[BEEF-vdW] Co₆Cu₂AgAl₆ (No. 69): net magnetic moment μ = 0.47 Bohr magnetons per atom
[HSEsol] (110) V₂IrTe₆ surface (No. 12), 7.7 Å thick film: net magnetic moment μ = 0.35 Bohr magnetons per atom
[PBEsol+SOC] (110) NaCl-type PuBi surface, 6.7 Å thick film (remark: not the ground state): net magnetic moment μ = 2.47 Bohr magnetons per atom
[GGA-PBEsol] Mo₆CoIr (No. 200): net magnetic moment μ = 0.24 Bohr magnetons per atom
[r²SCAN] (112̄0) Nb₂V₂CN₃ surface (No. 156), 5.8 Å thick film: net magnetic moment μ = 0.38 Bohr magnetons per atom
[PBEsol+SOC] Fe₂Co₂Al₇ (No. 12): net magnetic moment μ = 0.18 Bohr magnetons per atom
[GGA-PBEsol] Ba2ScTiO6 (Fm-3m) (remark: doubtful: two programs disagree under PBEsol): net magnetic moment μ = 0.07 Bohr magnetons per atom
[rev-vdW-DF2] MnIr₄ (No. 87) (remark: not the ground state): net magnetic moment μ = 0.54 Bohr magnetons per atom
[mBEEF] (111) Mn₃Pt surface (No. 221), 4.1 Å thick film: net magnetic moment μ = 2.18 Bohr magnetons per atom
[MVS] Co₂ZnAl₃ (No. 123): net magnetic moment μ = 0.20 Bohr magnetons per atom
[HSE] (101̄0) ZrCoC surface (No. 189), 5.1 Å thick film (remark: doubtful: the cells may be in different spin or electronic states, so their differences needn't come from the stated change): net magnetic moment μ = 0.41 Bohr magnetons per atom
[r²SCAN] Fe₈Al₂Si (No. 12): net magnetic moment μ = 1.60 Bohr magnetons per atom
[r²SCAN] (100) MnFe₃ surface (No. 139), 6.9 Å thick film: net magnetic moment μ = 2.95 Bohr magnetons per atom
[r2SCAN+rVV10] (0001) NaMnCl₃ surface (No. 148), 12.3 Å thick film: net magnetic moment μ = 1.00 Bohr magnetons per atom
[r²SCAN] YFe₄Sn₆ (No. 121): net magnetic moment μ = 0.84 Bohr magnetons per atom
[HSE12s] NpTe (No. 225) (remark: doubtful: the run may have ended in a false, metastable or unconverged electronic or spin state): net magnetic moment μ = 2.07 Bohr magnetons per atom
[r²SCAN] Fe7Ni2 (P-3m1): net magnetic moment μ = 2.37 Bohr magnetons per atom
[r2SCAN+rVV10] CrSb₃SeS₇ (No. 160): net magnetic moment μ = 0.17 Bohr magnetons per atom
[HSE] Mn3PtNi4 (C2/m): net magnetic moment μ = 1.89 Bohr magnetons per atom
[LDA] L12 MnPt3 (Pm-3m): net magnetic moment μ = 1.03 Bohr magnetons per atom [measured: saturation moment per atom = 1.03 μB (Cu3Au type, 77 K)]
[r²SCAN] (001) FeTeO₃F surface (No. 14), 18.5 Å thick film (remark: not the ground state): net magnetic moment μ = 0.83 Bohr magnetons per atom
[GGA-PBEsol] CoPt, thin film exposing the (101̄0) face, around 9 angstroms thick, outermost platinum swapped out for aluminum: net magnetic moment μ = 0.93 Bohr magnetons per atom
[BLYP] Fe5Al4Si (P4/mmm), (110) surface, 8.0 Å film: net magnetic moment μ = 0.56 Bohr magnetons per atom
[LDA] PuBr3-type NdBr₃: net magnetic moment μ = 0.75 Bohr magnetons per atom
[HISS] Cu2Ge3O8 (C2/m), (110) surface, 9.7 Å film (remark: not the ground state): net magnetic moment μ = 0.15 Bohr magnetons per atom
[GGA-PBEsol] (100) MnFe₅Ni₆ surface (No. 12), 12.2 Å thick film: net magnetic moment μ = 1.62 Bohr magnetons per atom
[GGA-PBEsol] Ta₂CrS₅Se (No. 8): net magnetic moment μ = 0.22 Bohr magnetons per atom
[r2SCAN+rVV10] SrVZnF6 (P312), (11-20) surface, 5.4 Å film: net magnetic moment μ = 0.33 Bohr magnetons per atom
[r²SCAN] (112̄0) LaIrSbO₆ surface (No. 149), 7.9 Å thick film: net magnetic moment μ = 0.11 Bohr magnetons per atom
[HSEsol] (112̄0) LaFe surface (No. 166), 3.9 Å thick film (remark: doubtful: the run may have ended in a false, metastable or unconverged electronic or spin state): net magnetic moment μ = 0.76 Bohr magnetons per atom
[r2SCAN+D3(BJ)] KOsOCl4 (P-1): net magnetic moment μ = 0.14 Bohr magnetons per atom
[vdW-DF2] MnRhTe, thin film exposing the (110) face, with a thickness of about 11 Å, orientation given in the ordered crystal's own axes: net magnetic moment μ = 1.33 Bohr magnetons per atom